DFT results

The band of the bend of OH bonded to Hf (one mode per cell) at the reacting site after the step Hf-O-H* + ZnEt2 → Hf-O-ZnEt* + C2H6 (earlier: HfCl4 binds at O-H and loses Cl as HCl, then H2O replaces the grafted group's Cl with OH, releasing HCl (three times)) on α-cristobalite SiO2(101) with 4.9 single silanols per nm² (1.6 nm² cell) was studied in GGA-PBEsol (remark: such values missed their lab check in r2SCAN+rVV10; another conformer than in r2SCAN+rVV10; the product may have lower forms; less sure, as it couples to atoms that were held), where its harmonic wavenumber equals 519 cm-1.